DFT results

Formula & System & Functional & Remark & Transition-state energy relative to the gas-phase reactant [eV] \\
\hline
Si$_2$H$_6$* → SiH$_3$SiH$_2$* + H* on Mo(321) precovered with 7.2 Cl/nm² & 1.11 nm² cell & optB88-vdW//rev-vdW-DF2 & the same calculation in rev-vdW-DF2 missed its lab check on clean surfaces' barriers; the layer rearranges into a higher form than its reference, and a lower one may exist & -0.53 \\